A surface Hf atom (bonded to 6 O, and to S of the adsorbate; 2.0 Å below the adsorbate-free surface's top heavy atom) beside intact adsorbed EtSH on hydroxylated (-111) surface of monoclinic HfO2 (2.3 terminal OH/nm², 2.3 bridging OH/nm², 2.3 H2O/nm²) (0.76 nm⁻² coverage) was studied in PBEsol ΔSCF on r2SCAN+rVV10 geometries (remark: its lab check passed, but had no case like this; its calibration, in a metal, may not carry over; less sure for a transition metal in a compound), where its BE(Hf 4f7/2) relative to E_vac of the surface prior to adsorption (single-line experimental calibration) equals 20.68 eV.